1. GaTeI (Pnnm), gap: own, wavelength: 589, thickness: 500: r²SCAN+rVV10 with independent particles and r²SCAN+rVV10's gap independent-particle electronic dielectric constant 7.46